{"formula": "Mg2HgZn3Te6", "sg": "P3m1", "xc": "GGA-PBEsol", "directionally averaged hole effective mass (harmonic mean) [m₀]": 0.207, "shear modulus (VRH average) [GPa]": 16.33, "Hill-averaged Young's modulus [GPa]": 43.48, "elastic constant C11 [GPa]": 66.00, "elastic constant C12 [GPa]": 32.78}
{"formula": "Cd5S3SeTe", "sg": "Imm2", "xc": "LDA", "remark": "doubtful", "directionally averaged hole effective mass (harmonic mean) [m₀]": 0.214}
{"formula": "In3GaAsPSb2", "sg": "Cm", "xc": "HISS+SOC", "directionally averaged hole effective mass (harmonic mean) [m₀]": 0.085, "mixing energy relative to In3GaAs2Sb2 and In3GaP2Sb2 in the Cm structure [meV per atom]": -0.715}
{"formula": "Li-Hf-Pt-In compound LiHfPtIn", "sg": "F-43m", "xc": "LAK", "directionally averaged hole effective mass (harmonic mean) [m₀]": 0.515}
{"formula": "TaAlSeCl4", "sg": "C2", "xc": "LDA", "remark": "doubtful: the gap is so narrow that the bands may be inverted", "directionally averaged hole effective mass (harmonic mean) [m₀]": 0.214}
{"formula": "half-Heusler ZrPdGe", "sg": "F-43m", "xc": "GGA-PBEsol", "directionally averaged hole effective mass (harmonic mean) [m₀]": 0.524, "shear modulus (VRH average) [GPa]": 59.37, "Hill-averaged Young's modulus [GPa]": 156.7, "elastic constant C11 [GPa]": 200.9, "elastic constant C12 [GPa]": 117.3}
{"formula": "ZnTiIrGa", "sg": "F-43m", "xc": "GGA-PBEsol", "directionally averaged hole effective mass (harmonic mean) [m₀]": 0.493}
{"formula": "TiSiC2", "sg": "P-4m2", "xc": "GLLB-SC", "remark": "doubtful", "directionally averaged hole effective mass (harmonic mean) [m₀]": 1.774}
{"formula": "KGeF3", "sg": "P21/m", "xc": "mBJ", "remark": "doubtful", "directionally averaged hole effective mass (harmonic mean) [m₀]": 3.073}
{"formula": "cadmium beryllium telluride (Cd2Be5Te7)", "sg": "R3m", "xc": "r²SCAN", "directionally averaged hole effective mass (harmonic mean) [m₀]": 0.411}
{"formula": "In2S2Se", "sg": "I41md", "xc": "LDA", "remark": "doubtful", "directionally averaged hole effective mass (harmonic mean) [m₀]": 0.743}
{"formula": "BeCuGaTe3", "sg": "Cm", "xc": "GGA-PBEsol", "directionally averaged hole effective mass (harmonic mean) [m₀]": 0.218, "shear modulus (VRH average) [GPa]": 30.31, "Hill-averaged Young's modulus [GPa]": 77.32, "νH": 0.275, "aggregate compressional wave velocity VP [km/s]": 4.107}
{"formula": "Zr2HfSiO8", "sg": "I-42m", "xc": "r²SCAN", "directionally averaged hole effective mass (harmonic mean) [m₀]": 2.131, "Γ-point frequency of the computational cell's topmost phonon branch [cm⁻¹]": 850.2, "mixing energy relative to Zr3SiO8 and Hf3SiO8 in the I-42m structure [meV per atom]": -0.264}
{"formula": "K4HCl2Br", "sg": "P2/m", "xc": "r²SCAN", "remark": "doubtful", "directionally averaged hole effective mass (harmonic mean) [m₀]": 4.680}
{"formula": "CdZn3Be2S4Te2", "sg": "P1", "xc": "GGA-PBEsol", "remark": "doubtful", "directionally averaged hole effective mass (harmonic mean) [m₀]": 0.484}
{"formula": "ordered ZnSe0.4Te0.6", "sg": "I-4m2", "xc": "GGA-PBEsol", "directionally averaged hole effective mass (harmonic mean) [m₀]": 0.190, "shear modulus (VRH average) [GPa]": 25.57, "Hill-averaged Young's modulus [GPa]": 66.47, "elastic constant C11 [GPa]": 96.40, "elastic constant C12 [GPa]": 26.19}
{"formula": "sodium hafnium fluoride (Na2HfF6)", "sg": "P-62m", "xc": "BLYP", "remark": "doubtful", "directionally averaged hole effective mass (harmonic mean) [m₀]": 6.260}
{"formula": "potassium barium gallium oxide (KBaGaO3)", "sg": "C2/m", "xc": "GGA-PBEsol", "remark": "doubtful", "directionally averaged hole effective mass (harmonic mean) [m₀]": 1.477}
{"formula": "sodium bismuth sulfide (Na3BiS4)", "sg": "I-43m", "xc": "r²SCAN+D4", "directionally averaged hole effective mass (harmonic mean) [m₀]": 0.974}
{"formula": "PbSb2O6-type CaSb2O6", "sg": "P-31m", "case": "-3% biaxial strain in the (0001) plane", "xc": "GGA-PBEsol", "remark": "doubtful", "directionally averaged hole effective mass (harmonic mean) [m₀]": 2.548}
{"formula": "AlGaHgSeTe3", "sg": "P1", "xc": "r²SCAN", "directionally averaged hole effective mass (harmonic mean) [m₀]": 0.306}
{"formula": "HgLi2SiTe4", "sg": "I-42m", "xc": "GGA-PBEsol", "remark": "doubtful", "directionally averaged hole effective mass (harmonic mean) [m₀]": 0.306}
{"formula": "MgHg2ZnTe4", "sg": "P-4m2", "xc": "GGA-PBEsol", "directionally averaged hole effective mass (harmonic mean) [m₀]": 0.085, "shear modulus (VRH average) [GPa]": 14.94, "Hill-averaged Young's modulus [GPa]": 40.08, "elastic constant C11 [GPa]": 67.47, "elastic constant C12 [GPa]": 23.84}
{"formula": "SnCaAu2Se2Te2", "sg": "C2", "xc": "rev-vdW-DF2", "remark": "doubtful: it relaxed to a cell whose proportions differ from the given one's by over 8%", "directionally averaged hole effective mass (harmonic mean) [m₀]": 0.541}